Computed values

1. Pd3Ag2Sb2 (R-3m): DFT (r2SCAN) resistivity times mean free path along worst axis 76.9 ×10⁻¹⁶ Ω m²
2. Sm(NO3)3·6H2O (P-1): r²SCAN+rVV10 electron density of states mass 9.5 m_e, effective density of conduction states at 300 K 7.3e+20 per cm³, distance to the next conduction band 0.05 eV, hole mass 39 m_e, hole density of states mass 16 m_e, effective density of valence states at 300 K 1.7e+21 per cm³
3. KLiSO4 (Pna21): r²SCAN shifted to the HSE06 gap onset of direct absorption at 1 per μm 8.50 eV, computed onset above band gap 1.14 eV, onset of direct absorption at 10 per μm 9.41 eV, direct absorption at 589 nm 0.00 per μm, efficiency of an ideal solar cell 0.5 μm thick by direct absorption 0.0 %
4. Ca6Ni2Cu (Immm): DFT (r2SCAN) states at the Fermi level per eV per atom of its element (Ca 3d) 0.50, states at the Fermi level per eV per atom of its element (Ni 3d) 0.35, states at the Fermi level per eV per atom of its element (Cu 3d) 0.056
5. K2SiP2 (Ibam): r²SCAN+rVV10 field gradient Vzz (P) 6.17 ×10²¹ V/m², field gradient's asymmetry (P) 0.91
6. LaY2Ag2Al7 (R-3m): DFT (r2SCAN) volume 19.9 Å³ per atom
7. Nb3Fe8Sn (P3m1): DFT (r2SCAN) computed band gap with spin-orbit coupling 0.00 eV
8. Cs2ReH9 (P-62m): DFT (r2SCAN) electron effective mass 1.40 electron masses
9. NiSc7I12 (R-3): r²SCAN+rVV10 formation energy -1.27 eV per atom
10. BaCaZn2Ge2 (P-3m1): DFT (r2SCAN) colour CIELAB (L*) 76, colour CIELAB (a*) -1, colour CIELAB (b*) 8, colour CIELAB (C*) 8
11. Y2MgRuC (P4/mmm): DFT (r2SCAN) shear modulus 64.1 GPa, Young's modulus 160 GPa, Poisson ratio 0.25, density 5.27 g/cm³, hydrostatic bulk modulus 101 GPa, universal anisotropy index 1.4
12. NaMg4(AsO4)3 (I-42d): DFT (r2SCAN) shear modulus 65.3 GPa, Young's modulus 166 GPa, Poisson ratio 0.27, density 4.01 g/cm³, hydrostatic bulk modulus 120 GPa, universal anisotropy index 0.20
13. KTl2CuCl5 (Ibam): r²SCAN+rVV10 sizes of spin moments (with spin-orbit coupling, Cu) 0.52 μB
14. ScTi5Ga3 (P63/mcm): DFT (r2SCAN) nearest neighbours (Ti–Ga) 2.57 Å, nearest neighbours (Sc–Sc) 2.80 Å, nearest neighbours (Ti–Ti) 2.80 Å
15. Ag3AlSe3 (P21/c): r²SCAN+rVV10 hole mass (along b) 0.37 m_e, hole mass (at 7° from a) 0.62 m_e, hole mass (at 7° from the normal to the ab plane) 5.0 m_e
16. Cs2MgPo2 (Ibam): r²SCAN+SOC valence spin splitting 0.00 meV, valence spin splitting coefficient α 0.00 eV Å, conduction spin splitting 0.00 meV, conduction spin splitting coefficient α 0.00 eV Å
17. CeAc3N4 (Pmn21): DFT (r2SCAN) volume 20.2 Å³ per atom
18. Fe3CoNi6 (P21/m): DFT (r2SCAN) states at the Fermi level 0.62 per eV per atom
19. C4H20B20Te4 (P-1): r²SCAN+rVV10 shifted to the HSE06 gap refractive index at 589 nm (at 39° from c) 1.99, refractive index at 589 nm (at 23° from b) 2.05, refractive index at 589 nm (at 46° from a) 2.29
20. RaAg6Se4 (I4/mmm): DFT (r2SCAN) permittivity at 633 nm (ε1) 10, permittivity at 633 nm (ε2) 5.7
21. La3CTe (P21/m): r²SCAN+rVV10 formation energy -0.82 eV per atom
22. Ba8Bi5S (I-4): r²SCAN+rVV10 field gradient Vzz (S) 2.07 ×10²¹ V/m², field gradient's asymmetry (S) 0.00, quadrupole coupling size (S) 3.47 MHz, highest NQR line (S) 1.73 MHz
23. MnSb2F8 (C2/m): r²SCAN+U+rVV10 mean Bader charge (Mn) 1.69 e, mean Bader charge (Sb) 2.26 e, mean Bader charge (F) -0.78 e
24. Ti2RhZn (P4/mmm): DFT (r2SCAN) interband ε2 (3 eV) 13, interband ε2 (5 eV) 9.4
25. La2YZrO (P4/mmm): r²SCAN+rVV10 permittivity at 633 nm (ε1) -11, permittivity at 633 nm (ε2) 19
26. MoFe4Ru (F-43m): r²SCAN+SOC orbital moments (spins along a, Mo) -0.046 μB, orbital moments (spins along a, Fe) 0.076 μB, orbital moments (spins along a, Ru) 0.071 μB
27. La2CuIn (Fm-3m): DFT (r2SCAN) plasma frequency 2.62 eV, rms Fermi velocity 2.96 ×10⁵ m/s, resistivity times mean free path 25.9 ×10⁻¹⁶ Ω m², spin polarisation of current -9 %
28. Ba6P2N (P21/c): r²SCAN+rVV10 formation energy -0.90 eV per atom
29. La3Zn3In2 (Cmcm): DFT (r2SCAN) elastic constant (C44) 18.8 GPa, elastic constant (C55) 45.7 GPa, elastic constant (C66) 27.4 GPa
30. Fe2CoGe (F-43m): DFT (r2SCAN) (remark: metallic, and in good metals electrons carry most of the heat) electronic thermal conductivity by Wiedemann Franz at 300 K (PBEsol) 56 W/(m K), bulk over shear modulus 2.34, longitudinal sound speed 5.66 km/s, transverse sound speed 2.95 km/s, mean sound speed 3.30 km/s, Debye temperature 435 K, minimum lattice thermal conductivity 1.3 W/(m K)
31. V2RhIr3 (Cmmm): DFT (r2SCAN) mean spins with what they induce (V) 0.42 μB
32. CaPd2PtB (P4/mmm): DFT (r2SCAN) formation energy -0.64 eV per atom